Compound, Space group, System, Theory, Remark, Result
RuO₄ on amorphous HfO₂ bearing 6.7 nm⁻² F, -, "adsorbed as the whole molecule, 0.84 per square nanometre", r²SCAN+rVV10, "the gap nearly closes, so it's sensitive to the cell and method; one small patch, and a learned potential made the glass; the surface is metastable, as it has a lower form", shortest bond from adsorbate O to surface Hf 2.43 Å; largest change in Ru-O bond length on adsorption 0.028 Å
amorphous ZrO₂ on an amorphous Al₂O₃ substrate, -, O atom (bonded to 3 Al at 1.74 to 1.85 Å; 2.4 Å from the defect's centre; 3.0 Å into the amorphous Al2O3 from the interface) at an O vacancy (charge 0; 2.0 Å into the amorphous Al2O3 from the interface) in a stack, HSE06, one small model of the interface, intrinsic-atomic-orbital (IAO) charge of O (ground state) -0.90 e
"AlCl₃* dissociation to AlCl₂* + Cl* on the Al/Ir termination of IrAl(110), Cl-precovered at 7.8 nm⁻²", -, surface cell area 1.02 nm², optB88-vdW//rev-vdW-DF2, "the same calculation in rev-vdW-DF2 missed its lab check on clean surfaces' barriers; the layer rearranges into a higher form than its reference, and a lower one may exist; only an estimate, as no saddle converged", energy of the transition state relative to the gas-phase reactant 1.38 eV
Pt₂Si, #139, "freestanding 2.96-nm-thick (101)-oriented thin film, 27 atomic planes, both surfaces ending in Pt 0.82 Å above the adjacent Si plane as cut", r²SCAN, -, density of states at the Fermi level 0.253 states/(eV atom)
product complex of the gas-phase ligand exchange Rh(Me-amd)(CO)2 + Si2H6 → RhH(CO)2 + CH3NC(CH3)N(CH3)SiH2SiH3, -, "singlet; Me-amd: N,N'-dimethylacetamidinate", PBE0-D3(BJ)//ωB97X-D3(BJ), not checked against measurements, enthalpy at 298 K relative to the separated reactants -45.3 kJ/mol
TiSi₂O₆ (amorphous), -, one Kr atom, rev-vdW-DF2 on r²SCAN+rVV10 geometries, not checked against measurements; a learned potential made the glass, "barrier to permeation (highest point of the easiest path through the glass, relative to the free gas, median over 5 cells) 2.00 eV"
nitrided SiO2 on 4H-SiC(11-20), -, "Si atom (bonded to 1 O at 1.64 Å, 2 N at 1.76 to 1.77 Å and 1 C at 1.85 Å; 3.5 Å from the defect's centre; 0.8 Å into the 4H-SiC from the interface) at interstitial H (charge -1; 3.8 Å into the 4H-SiC from the interface) in a stack", r²SCAN ΔSCF on HSE06 geometries, atoms' shifts narrowly missed their lab check; one small model of the interface; the frozen core made Si's shifts 12% too large in test molecules, core-level Si 2p binding-energy shift (relative to the mean line inside the 4H-SiC without the defect) 0.72 eV
ZrHfO₄, #7, "oxygen self-interstitial, μ_tot(q = +2) = 0 μB, μ_tot(q = +1) = 1 μB, q = +1 in a metastable atomic configuration", HISS, a lower electronic state was found; one charge is never the lowest (negative U); such values missed their lab check, "relaxation energy (charge +2, from the geometry of charge +1) 3.13 eV; Huang Rhys factor (charge +2, from the geometry of charge +1) 40; effective phonon energy (charge +2, along the +2/+1 configuration coordinate) 77 meV; relaxation energy (charge +1, from the geometry of charge +2) 4.08 eV; Huang Rhys factor (charge +1, from the geometry of charge +2) 110; effective phonon energy (charge +1, along the +2/+1 configuration coordinate) 35 meV"
2H-MoTe₂ (space group P63/mmc) with As replacing 1.56% of the Te atoms (4.1×10²⁰ cm⁻³), -, "bulk layered material, ordered neutral dopants, lattice constants fixed at pristine r2SCAN+rVV10 values, SOC neglected", TASK on r²SCAN+rVV10 geometries, the same calculation in HSE06 missed its lab check, calculated change in the band gap on doping (between the host-like band edges) -0.065 eV
Pd-for-Ta substitution in amorphous Ni₅₀Ta₅₀, -, site-averaged, PBEsol on r²SCAN geometries, not checked against measurements; a learned potential made the glass; only 2 sites gave a value; sites were chosen for an easy hop of the host's atom, binding energy to a neighbouring Ta vacancy (positive if they attract) -0.22 eV; barrier to hop into a neighbouring Ta vacancy 0.39 eV
In_Ti defect 1.1 Å beneath the Si/Ti-terminated (0001) surface of Ti₅Si₃, -, -, rev-vdW-DF2, -, height of In above the clean surface's top atoms -0.80 Å; displacement of In from the lattice site 0.33 Å; distance from In to the nearest Si 2.61 Å; distance from In to the nearest Ti 2.93 Å; Bader charge of In 0.09 e; largest displacement of a host atom 0.19 Å
"Hf₀.₅Zr₀.₅O₂:(Ca,Ta) in the polar Pca2₁ phase, on 3.12% and 6.25% of cation sites respectively", -, "zero external stress, one special quasi-random Zr₁₅Hf₁₄Ta₂CaO₆₄ cell, domain-wall-free switching with interchange of the spacer and polar layers", PBEsol, the same calculation in r2SCAN+rVV10 missed its lab check; another path to the same state is lower; real films switch at far lower fields, intrinsic coercive field from the path's steepest slope (forward) 14.8 MV/cm; intrinsic coercive field from the path's steepest slope (backward) 13.7 MV/cm
R3m InGaZnO₄ with 11.1% of the Zn atoms replaced by B (1.4×10²¹ cm⁻³), -, "host crystal with unmixed Ga and Zn layers at its undoped r2SCAN lattice constants, regularly spaced neutral dopants on sites with mirror symmetry only, without spin-orbit effects", TASK on r²SCAN geometries, "the same calculation in HSE06 missed its lab check; another form is close in energy, and other methods may prefer it", calculated change in the band gap (undoped host with as many electrons in jellium) -0.034 eV; rise of the absorption edge (undoped host with as many electrons in jellium) 1.243 eV; optical effective mass (undoped host with as many electrons in jellium) 0.473 m_e; unscreened plasma energy (undoped host with as many electrons in jellium) 1.99 eV
HF₂⁻-mediated Si–O bond scission in the SiO₂ model cluster Si(OSiH₃)(OH)₂-OSiH₃ in water, -, "with 4 extra explicit water molecules and 1 M etchant, via an associative route", LC-ωPBE-D3(BJ)/SMD//B3LYP-D4, this method missed its lab check; the change with temperature is unreliable, "log10 of the Eyring rate per bond in s⁻¹ (80 °C, 1 mol/L of etchant) 3.3"
"Ge(100)-(2×1) with mixed SH/H termination, one SH and one H on every dimer, all SH on a common side of the row", -, "etch step (*Ge)2(*GeH)Ge(SH) + HF(g) + HF(g) → (*Ge)(*GeH)GeF(SH) + *GeH + HF(g) (HF breaking the Ge-Ge back bond, with a second HF as the proton's relay), at the site Ge, initially S at 2.26 Å and Ge at 2.45, 2.46, 2.50 Å, surface cell of 1.28 nm²", ωB97M-V//r²SCAN+rVV10, not checked against measurements, "co-adsorption energy of both molecules before reaction (negative if bound) -0.93 eV; reaction energy (from the separated reactants to the separated products) 0.53 eV; reaction energy (from the separated reactants to the separated products, at the best site found) 0.20 eV; reaction energy (from the separated reactants to the adsorbed products, before desorption) 0.05 eV"
SiO₂ layer on the (110) surface of silicon, -, "Si atom (bonded to 1 H at 1.55 Å, 1 O at 1.73 Å and 3 Si at 2.41 to 2.46 Å; bonded to the added H; 0.6 Å into the Si from the interface) at interstitial H (charge -1; 0.3 Å into the Si from the interface) in a stack", PBEsol ΔSCF on HSE06 geometries, atoms' shifts narrowly missed their lab check; one small model of the interface; the frozen core made Si's shifts 12% too large in test molecules, core-level Si 2p binding-energy shift (relative to the mean line inside the Si without the defect) 0.13 eV; initial-state part of the Si 2p shift (relative to the mean line inside the Si without the defect) -0.22 eV; final-state (screening) part of the Si 2p shift (relative to the mean line inside the Si without the defect) 0.35 eV
amorphous In-Ga-O with In:Ga = 1:2, -, O atom (of those within 4 Å) whose 1s level changes most at an O vacancy (charge 0), HSE06 ΔSCF on r²SCAN geometries, not checked against measurements; a learned potential made the glass; some sites may ionize in a larger cell; some sites include a lasting rearrangement of the glass, "core-level O 1s binding-energy shift (relative to its element's mean in the defect-free film, mean over 33 sites) -0.14 eV; core-level O 1s binding-energy shift (relative to its element's mean in the defect-free film, lowest of 33 sites) -1.12 eV; core-level O 1s binding-energy shift (relative to its element's mean in the defect-free film, highest of 33 sites) 0.85 eV; scatter (1σ) of the core-level O 1s binding-energy shift (over 33 sites) 0.49 eV; core-level O 1s binding-energy shift (relative to its element's mean in the defect-free film, mean over the 4 sites where it's bonded to 3 Ga) 0.35 eV; core-level O 1s binding-energy shift (relative to its element's mean in the defect-free film, mean over the 9 sites where it's bonded to 2 In and 1 Ga) -0.56 eV"
excess Ir atom in borophosphosilicate glass with B/Si = 3/14 and P/Si = 2/14, -, "0 charge state, average over supercells", HSE06 on r²SCAN geometries, not checked against measurements; the glass is a bond-switching model, barrier to migrate 10 Å from its lowest site 2.43 eV
amorphous SiO2 with 1.4 free OH per nm², -, "etch step (*O)3Si(OH) + HF(g) → (*O)2SiF(OH) + *OH (HF breaking the Si-O back bond), at the Si that starts bonded to O at 1.62, O at 1.63, O at 1.65 and O at 1.66 Å, whose 1.66 Å bond breaks, 1.45 nm² cell", HSE06-D3(BJ)//r²SCAN+rVV10 with a CCSD(T) cluster correction, "not checked against measurements; one patch of a glass that a learned potential made; one site of one small amorphous model; the surface is metastable, as it has a lower form", adsorption energy before reaction (negative if bound) -0.38 eV
a-In–Ga–Zn–O with cation ratio In:Ga:Zn = 3:1:1, -, "O atom (bonded to 3 In and 1 Zn; 3.09 Å from the defect) at an O vacancy with one H 3.9 Å away (charge -1; as H on metal; the missing O was bonded to 2 In and 1 Zn; the metals nearest to the vacant site are Ga at 1.1 Å, Zn at 1.8 Å, Zn at 2.0 Å, In at 3.3 Å and Zn at 3.4 Å)", r²SCAN, "not checked against measurements; a learned potential made the glass; it may ionize in a larger cell; metals trap two of the electrons, and in HSE06 such forms are almost never as stable as charge +1; without the cell's charged background, about 0.2 eV higher per unit of positive charge; with the core hole its sign may differ", initial-state O 1s binding-energy shift (relative to its element's mean in the defect-free film) -0.06 eV; initial-state O 1s binding-energy shift (relative to the same atom without the defect) 0.16 eV
interstitial O near the interface of amorphous Al2O3 on amorphous InGaZnO4, -, "3.0 Å into the amorphous InGaZnO4 from interface 2, bonded to 1 In + 1 O + 1 Zn at charge 0, bonded to 1 Al + 2 In + 1 Zn at charge -2", HSE06, one site in one model; its depth differs with its charge; this method missed its lab check, isotropic O-17 hyperfine coupling of the atom with the most spin (charge state -1) -41.1 MHz
AlNi₃, #221, "bound N–vacancy pair, with the vacancy on the Ni site,", r²SCAN, "not checked against measurements; run without spin, though r2SCAN would give the crystal moments", log10 of the vacancies per host atom needed to trap half of the N (100 °C) -7.0; log10 of the vacancies per host atom needed to trap half of the N (400 °C) -4.3; log10 of the vacancies per host atom needed to trap half of the N (800 °C) -3.1
dangling bond of Si3≡Si• type near the Si(001)/HfSiO₄ interface, -, "0.6 Å into the Si from interface 1, the upper (001) face of Si against HfSiO4, total charge 0, reaction: Si-H + HF → Si-F + H2", r²SCAN+rVV10, one path at one site in one model; not checked against measurements, forward barrier 1.29 eV; reverse barrier 1.55 eV; reaction energy (final less initial state) -0.26 eV
cubic Sc₂O₃, #206, "migration of the Hf_Sc–Va_Sc pair, path: the lowest for long-range travel, charge -2", r²SCAN, not checked against measurements, migration barrier 3.18 eV; migration volume (positive if pressure raises the barrier) -3.3 Å³; slope of the migration barrier with tensile biaxial strain in the (001) plane (minimum over orientations) -114 meV/%; slope of the migration barrier with tensile biaxial strain in the (001) plane (maximum over orientations) 167 meV/%; slope of the migration barrier with tensile strain under uniaxial stress along [110] (minimum over orientations) -95 meV/%; slope of the migration barrier with tensile strain under uniaxial stress along [110] (maximum over orientations) 133 meV/%